V<sub>H</sub> in C<sub>28</sub>H<sub>16</sub>Cu<sub>2</sub>FeN<sub>12</sub> [P-1, No. 2] (site 2i at 0.17 0.49 0.91, in equilibrium with the phases into which the crystal would decompose) was studied in r²SCAN+rVV10 with HSE06 band edges, where its formation energy with the Fermi level at midgap equals 1.91 eV. Within r²SCAN with HSE06 band edges, interstitial H in Rb2ThF6 [P-62m] (in the growth that favours it most) is found to have a formation energy with the Fermi level at midgap of 1.11 eV. V<sub>Mg</sub> in MgSn(BO<sub>3</sub>)<sub>2</sub> [R-3, No. 148] (in the growth that favours it most) was studied in r²SCAN with HSE06 band edges (remark: further charges may be stable), where its formation energy with the Fermi level at midgap equals 2.97 eV. As<sub>S</sub> in Ag<sub>4</sub>P<sub>2</sub>S<sub>7</sub> [C2/c, No. 15] (site 4e at 0 -0.0 0.25, in the growth that favours it most) was studied in r²SCAN with HSE06 band edges, where its formation energy with the Fermi level at midgap equals 1.16 eV. Ti on Ta's site in double perovskite Ba2ScTaO6 [Fm-3m] (in the growth that favours it most) was studied in r²SCAN with HSE06 band edges, where its formation energy with the Fermi level at midgap equals -0.69 eV. Fe on Ca's site in anti-Ruddlesden-Popper Ca4Sb2O [I4/mmm] (site 4c at 0 0.5 0, in the growth that favours it most) was studied in r²SCAN+rVV10 with HSE06 band edges, where its formation energy with the Fermi level at midgap equals 1.33 eV. Mg<sub>Al</sub> in BaAl<sub>4</sub>O<sub>7</sub> [Pmn2<sub>1</sub>, No. 31] (site 4b at 0.25 0.18 0.47, in the growth that favours it most) was studied in r²SCAN with HSE06 band edges, where its formation energy with the Fermi level at midgap equals 0.76 eV. Within r²SCAN+rVV10 with HSE06 band edges, Cu<sub>i</sub> in chalcopyrite CuAlTe<sub>2</sub> (in the growth that favours it most) is found to have a formation energy with the Fermi level at midgap of 1.71 eV. V<sub>Ag</sub> in AgIn<sub>5</sub>Se<sub>8</sub> [P-42m, No. 111] (in the growth that favours it most) was studied in r²SCAN+rVV10 with HSE06 band edges (remark: further charges may be stable), where its formation energy with the Fermi level at midgap equals 0.78 eV. Within r²SCAN+rVV10 with HSE06 band edges, N on Se's site in In2Te2Se [Cc] (in the growth that favours it most) is found to have a formation energy with the Fermi level at midgap of 3.82 eV. Mn<sub>Zn</sub> in ZnO (in the growth that favours it most) was studied in r²SCAN with HSE06 band edges, where its formation energy with the Fermi level at midgap equals -0.14 eV. Within r²SCAN+rVV10 with HSE06 band edges, Li on Zn's site in CaZn2Sb2 [P-3m1] (in the growth that favours it most) (remark: Its formation energy is below zero at every Fermi level, so either the crystal takes up this defect in bulk, or a competing phase that would limit it isn't listed) is found to have a formation energy with the Fermi level at midgap of -0.37 eV. Within r²SCAN with HSE06 band edges, N<sub>Al</sub> in ordered In<sub>0.75</sub>Al<sub>0.25</sub>N [Cm, No. 8] (in equilibrium with the phases into which the crystal would decompose) is found to have a formation energy with the Fermi level at midgap of 5.25 eV. Within r²SCAN+rVV10 with HSE06 band edges, V<sub>Al</sub> in ZnAlSbTe [R3m, No. 160] (in the growth that favours it most) (remark: further charges may be stable) is found to have a formation energy with the Fermi level at midgap of 1.82 eV. Within r²SCAN+rVV10 with HSE06 band edges, Ba<sub>i</sub> in BaTe [P6<sub>3</sub>/mmc, No. 194] (in the growth that favours it most) is found to have a formation energy with the Fermi level at midgap of 1.26 eV. B<sub>Ge</sub> in alpha-GeTe (in the growth that favours it most) was studied in r²SCAN+rVV10 with HSE06 band edges, where its formation energy with the Fermi level at midgap equals 2.22 eV.